First-principles data

With r2SCAN meta-GGA, we obtain for Mg substituting for Ru at the Σ5 (310)[001] symmetric tilt grain boundary in CsCl-type RuAl (substituting for Ru 1.2 Å from the boundary plane, one solute atom per 0.84 nm²) (remark: not checked against measurements) a segregation energy from substitutional solution in the RuAl bulk (negative when the solute is bound) of 0.06 eV.